clean silicon (001) surface with a 2×1 reconstruction, reaction AsH2C(CH3)3(g) → AsHC(CH3)3* + H* (dissociative adsorption; AsHC(CH3)3 goes to the Si atom and H to the Ge atom) at the two atoms of one dimer (bare Si and bare Ge), 2.36 nm² supercell by transition-state theory on RPBE//r2SCAN+rVV10 (remark: r2SCAN+rVV10 missed its lab check on barriers) => lg(k/s⁻¹), adsorbed state → TS, at 400 °C 8.1, lg(k/s⁻¹), adsorbed state → TS, at 600 °C 9.2, lg(k/s⁻¹), adsorbed state → TS, at 800 °C 9.9, lg(k/s⁻¹), adsorbed state → TS, at 1000 °C 10.4
α-cristobalite SiO2(101) with 4.9 single silanols per nm², etch step (*O)3SiCl + HF(g) + H2O(g) → (*O)3SiF + HCl(g) + H2O(g) (HF replacing Cl, with H2O as the proton's relay), 1.63 nm² cell by transition-state theory on r2SCAN+rVV10 (remark: this method missed its lab check on barriers) => log₁₀[k(25 °C)/s⁻¹] for reaction from the adsorbed complex -4.9, log₁₀[k(250 °C)/s⁻¹] for reaction from the adsorbed complex 2.0, log₁₀[k(600 °C)/s⁻¹] for reaction from the adsorbed complex 5.6
Si(110), with one H on each top Si atom, etch step (*Si)(*SiH)SiF2 + HF(g) + HF(g) → (*SiH)SiF3 + *SiH + HF(g) (HF breaking the Si-Si back bond, with a second HF as the proton's relay; once the site has reacted with 1 HF), 1.25 nm² cell by transition-state theory on RPBE//r2SCAN+rVV10 (remark: r2SCAN+rVV10 missed its lab check on barriers; a higher saddle may lie on the way) => log₁₀[k(25 °C)/s⁻¹] for reaction from the adsorbed complex -11.7, log₁₀[k(250 °C)/s⁻¹] for reaction from the adsorbed complex -1.4